{"compound": "Zr2Sn3S5Se5", "space_group": "Cm, monoclinic", "method": "rVV10", "electronic DOS in a window of about ±0.4 eV centered on the Fermi energy [states/eV per atom]": 0.255}